DFT results

TlEuMo2O8 (P4/nnc, no. 126) was studied in r²SCAN, where its site moments (Eu) equals 5.99 μB.
Within r²SCAN, EuNi2GeSi (I4mm) is found to have a net moment of 0.00 μB/atom.
Within r2SCAN + spin-orbit coupling, Al<sub>2</sub>Sn<sub>2</sub>S<sub>5</sub> (Pna2<sub>1</sub>, No. 33) is found to have a r2SCAN gap with the coupling of 2.01 eV.
CuFeRhS<sub>4</sub> (P4<sub>1</sub>22, No. 91) was studied in r²SCAN, where its mean electron mass equals 0.80 m_e.
SrSmCuTe<sub>3</sub> (Cmcm, No. 63) was studied in HSE (remark: 4f levels left out), where its computed band gap equals 1.12 eV.
Within r²SCAN, Sc<sub>4</sub>MgRhGa<sub>2</sub> (R-3m, No. 166) is found to have an absorption of a small sphere in water (400 to 700 nm) of 17 μm²/μm³ and an absorption of a small sphere in water (700 to 1350 nm) of 6.0 μm²/μm³.
Sc<sub>2</sub>Pt<sub>4</sub>GaSi (Amm2, No. 38) was studied in r²SCAN, where its states at the Fermi level per eV per atom of its element (Sc 3d) equals 0.34, its states at the Fermi level per eV per atom of its element (Pt 5d) equals 0.13, its states at the Fermi level per eV per atom of its element (Ga 4s) equals 0.029, its states at the Fermi level per eV per atom of its element (Ga 4p) equals 0.27 and its states at the Fermi level per eV per atom of its element (Si 3p) equals 0.23.
MgHfIn (P6<sub>3</sub>/mmc, No. 194) was studied in r²SCAN, where its energy of formation equals -0.16 eV/atom.
Within r2SCAN+rVV10, C2H8B2F6LiNO (Cmcm) is found to have an electron density of states mass of 1.1 m_e, an effective density of conduction states at 300 K of 2.9e+19 per cm³, a distance to the next conduction band of 0.62 eV, a hole mass of 4.9 m_e, a hole density of states mass of 6.8 m_e and an effective density of valence states at 300 K of 4.4e+20 per cm³.
BaPt2As2 (P21/m) was studied in r²SCAN, where its wavelength (dip in reflectance) equals 460 nm and its reflectance (dip in reflectance) equals 31 %.
Within r2SCAN+U+rVV10, K<sub>2</sub>MoI<sub>2</sub>Cl<sub>4</sub> (C2/m, No. 12) is found to have a nearest neighbours (Mo–Cl) of 2.38 Å, a nearest neighbours (Mo–I) of 2.81 Å and a nearest neighbours (K–Cl) of 3.28 Å.
Within r²SCAN, La<sub>5</sub>Cu<sub>3</sub> (P4/mmm, No. 123) is found to have a volume of 27.8 Å³/atom.